Computed values

[r2SCAN+rVV10] aluminum and gadolinium co-doped monoclinic ZrO2 (P21/c) on 3.12% and 3.12% of cation sites respectively, with 1.56% of O sites vacant for charge compensation, fully relaxed, single Zr30AlGdO63 SQS: mean static relative permittivity at constant strain = 19.7, smallest principal component of the clamped static dielectric tensor = 16.7, median principal value of the static relative permittivity tensor, constant strain = 20.8, largest eigenvalue of the static dielectric tensor at fixed strain = 21.7